| compound | space group | system | experimental value | method | remark | result |
|---|---|---|---|---|---|---|
| GaSc3 | Pm-3m | - | - | DFT-PBEsol | - | resistivity at 300 K 67.9 μΩ cm |
| AgAsSr2 | R-3m | on the lattice of Sr2AgP | - | DFT-HSE06 | - | calculated smallest direct gap 0.875 eV |
| AlLa2Mg | Fm-3m | - | - | DFT-PBEsol | - | density of states within about 0.2 eV of the Fermi level 0.828 states/eV per atom; mean Fermi velocity 2.879 10⁵ m/s; shear modulus (Hill average) 26.40 GPa; Young's modulus (Hill average) 66.07 GPa; elastic constant C11 60.99 GPa; elastic constant C12 35.89 GPa |
| sodium orthotantalate | C2/m | - | - | v2-sregTM | doubtful | mean electron effective mass 1.03 electron masses |
| C2Hf2NNb | I4mm | - | - | DFT (LDA) | doubtful: it includes the strain energy of another functional's geometry | formation energy -1.41 eV per atom |
| tetragonal YOF | P4/nmm | +3% shear strain between [110] and [001] | unstrained YOF (tetragonal, P4/nmm): refractive index 1.728 (at 589 nm, middle principal value) | DFT-PBEsol | - | lowest optical phonon at the zone centre (negative if imaginary) 127.9 cm⁻¹; mean electronic relative permittivity 3.453; long-wavelength refractive index (mean over directions) 1.858 |
| AlGaO2S2Zn | C2 | - | - | DFT-HSE06 | - | calculated band gap 2.51 eV |
| AsClSr2 | R-3m | +3% biaxial strain in the (0001) plane, other dimensions held | - | DFT-PBEsol | - | calculated band gap 1.28 eV |
| pyrochlore lutetium titanate | - | +1% uniaxial strain along [001] | - | r2SCAN+rVV10+SOC | - | volume 11.3 Å³ per atom |
| Nb3Ga2 | P4/mbm | - | - | DFT-r2SCAN | - | density of states within about 0.2 eV of the Fermi level 0.396 states/eV per atom |
| AuBaSr3Zn | Pmm2 | - | - | DFT-r2SCAN | - | density 4.654 g/cm³; mean distance to the nearest neighbour 3.335 Å; lattice constant a 5.477 Å; lattice constant b 5.569 Å; lattice constant c 7.750 Å; mean distance from Sr to its 4 nearest neighbours 3.365 Å |
| AuFeP2Sr2 | P-6m2 | - | - | PET-OMat-S (machine-learned potential) | not the ground state | elastic constant C44 28.93 GPa; Poisson's ratio (Hill average) 0.232; longitudinal speed of sound in a polycrystal 3.986 km/s; transverse speed of sound in a polycrystal 2.354 km/s; elastic Debye temperature 274.5 K |
| In3Sr | R-3m | - | - | DFT-r2SCAN | - | density 5.848 g/cm³; mean distance to the nearest neighbour 3.089 Å; lattice constant a 4.806 Å; lattice constant c 18.40 Å; mean distance from the In site to its 6 nearest neighbours 3.123 Å |
| Ba2ClN2 | C2/c | - | - | DFT-PBEsol | - | volume 22.6 Å³ per atom |
| CdHgSSe3Zn2 | Cm | +1.5% biaxial strain in the (001) plane | - | PET-OMat-S (machine-learned potential) | - | lowest optical phonon at the zone centre (negative if imaginary) 29.57 cm⁻¹ |
| BiCsSeTe | R3m | - | - | DFT-r2SCAN | - | volume 37.8 Å³ per atom |
| CuIr | P4/nmm | - | - | MS0 | - | density of states within about 0.2 eV of the Fermi level 0.654 states/eV per atom; mean Fermi velocity 3.575 10⁵ m/s |
| Cr3Pd2 | Fmmm | - | - | DFT-HSE06 | - | calculated band gap 0.00 eV |
| molybdenum triselenide | P6322 | - | - | DFT (LDA) | - | volume 21.9 Å³ per atom |
| Au2CuIn4 | R-3m | - | - | DFT-HSE06 | - | volume 22.1 Å³ per atom |
| Al3As3In5P5 | P3m1 | - | - | PET-OMAD-S (machine-learned potential) | - | volume 24.4 Å³ per atom |
| AuCaSb | P63mc | -1.2% uniaxial strain along [1-100] | - | sX-LDA | - | calculated band gap 0.00 eV |
| L12-ordered Fe3Pt | - | +1.5% biaxial strain in the (111) plane | - | MEAM (force field) | - | lowest optical phonon at the zone centre (negative if imaginary) 137.9 cm⁻¹ |
| AlIn2N4Sc | Cmmm | at 3 GPa | - | mBJ | - | calculated band gap 2.13 eV |